DFT results

hexagonal Y3Sc2Ge3 (space group P6_3/mcm)
functional: PBE
formation energy per atom: -0.8 eV/atom

tetragonal Ca2Bi5Sb (space group P4/mmm)
functional: r2SCAN, for the best-conducting or the mean polarisation
lowest plasmon energy ħω_p (highest-conductivity or averaged polarization): 13.47 eV

triclinic Ga2(NH2)Cl4 (space group P1)
functional: an optimally tuned hybrid (PBE-based)
tuned short-range exact-exchange admixture: 45.5 %
second central moment of the Wannier function used in the tuning procedure: 1.34 Å²

hexagonal NaH (space group P6_3/mmc), carriers: holes
functional: PBEsol, with the gap widened to HSE06's
high-frequency dielectric constant with the band gap corrected to the HSE06 value: 2.6
static dielectric constant ε0 with a scissor correction to the HSE06 gap: 6.8

tetragonal Li6PbSi (space group P4/mmm)
functional: r²SCAN
density ρ: 3.49 g cm⁻³
signed distance to the hull of all other phases (positive above): 40 meV per atom
E_coh per atom: 2.42 eV/atom
total density of states (TDOS) at EF: 0.32 per eV per atom

tetragonal Si2BAs (space group I-42d), temperature: 300
functional: Boltzmann equation in PET-OMAD (on a structure that the potential relaxed and DFT didn't)
mean free path above which phonons carry half of the heat at room temperature (Boltzmann transport, machine-learned potential): 314.7 nm

cubic Li2TbTl (space group Fm-3m), temperature: 300
functional: a constant relaxation time in r2SCAN
Seebeck coefficient α (no doping, 300 K): -18 μV/K

triclinic Tl3In2F7 (space group P1)
functional: optB86b-vdW
formation energy per atom: -2.1 eV/atom